Simulation summary

Formula; Symmetry; Method; Result
Dy₄Ir₇Ge₆; Im-3m; r2SCAN; "R at λ = 450 nm 50 %; R at λ = 550 nm 52 %; R at λ = 633 nm 48 %; R at λ = 650 nm 47 %"
BaSrAl₄; Imm2; r2SCAN; "mean Bader charge on barium atoms 1.04 e; mean Bader charge on strontium atoms 1.28 e; mean Bader charge on aluminum atoms -0.58 e"